Calculations on CuBr2·4H2O [P21/c] with r2SCAN+rVV10 yield a cell volume per atom of 11.1 Å³/atom.
Calculations on Ca2Mg [I4/mmm] with r2SCAN yield a principal EFG component Vzz at the Ca site of -0.11 ×10²¹ V/m², an electric field gradient asymmetry η at the calcium nucleus of 0.00, a Ca quadrupolar coupling magnitude of 0.111 MHz, a highest-frequency Ca NQR line of 0.024 MHz, a principal EFG component Vzz at the Mg site of 0.09 ×10²¹ V/m² and an electric field gradient asymmetry η at the magnesium nucleus of 0.00.
With r2SCAN+rVV10, we obtain for the yttrium zirconium antimonide YZrSb [P4/nmm, no. 129] a real part ε1 of the complex permittivity for 633 nm light of 3.9 and a dielectric loss factor ε″ at 633 nm wavelength of 11.
Calculations on TmCuW2O8 [P2/c] with r2SCAN yield a C11 of 247 GPa, a C12 of 78.6 GPa, a C13 of 114 GPa, a C22 of 131 GPa, a C23 of 80.2 GPa and a C33 of 213 GPa.